DFT results

| formula | space group | system | method | remark | result |
|---|---|---|---|---|---|
| Sr4PdPb | Pmn21 | uniaxial [010] strain of -1.2% | PBE | - | DOS near EF (about ±0.4 eV) 0.596 states/eV per atom; strain energy per atom 0.399 meV/atom; applied uniaxial stress (σ > 0 for tension) -0.296 GPa |
| ordered Sn0.5Si0.5Se2 | P-3m1 | - | LDA | doubtful | DOS near EF (about ±0.4 eV) 0.333 states/eV per atom |